Within PBE, Ge on the P site (GeP) in In4SbP3 in P-43m (site fraction 1/12) is found to have a calculated gap between filled and empty levels of 0.000 eV.
Within LDA, Cd substituting for B (site 1 of 4) in GaB2As3 in P3m1 (1 in 16) is found to have a calculated gap between filled and empty levels of 0.000 eV.
Se on the Br site (SeBr) in cesium tetrabromopalladate in P4/mmm (site fraction 1/16) was studied in HSE06@PBE, where its calculated gap between filled and empty levels equals 1.385 eV, its net spin moment of the cell equals 1 μB and its largest spin moment on one atom equals 0.329 μB.
Mo on the Ta site (MoTa) in ditantalum pentoxide in Pmmn (doped with 12.5% molybdenum) was studied in PBE, where its calculated gap between filled and empty levels equals 0.210 eV.